Calculated properties

[r2SCAN+rVV10] HfSc2Te6Tl2 in C2/m: 6s-projected electron count per Tl site in the occupied bands = 1.9, occupied Tl 6s band center relative to the valence band maximum = -5.30 eV, 6p-projected electron count per Tl site in the occupied bands = 1.1, 3d-projected electron count per Sc site in the occupied bands = 1.7, occupied Sc 3d band center relative to the valence band maximum = -2.46 eV, 5d-projected electron count per Hf site in the occupied bands = 2.7